Computed values

Q: What does r2SCAN+rVV10 give for the W adatom on pseudomorphic 2 ML Pd/Mo(110) (remark: not checked against measurements; a lower site may have been missed; the adatom is metastable, as it's lower once it enters or rearranges the surface; it may sink or react before it hops; the adatom is partly embedded, or the surface buckles under it; the added element's arrangement is assumed)?
A: The hopping diffusion barrier in the easiest direction is 0.570 eV.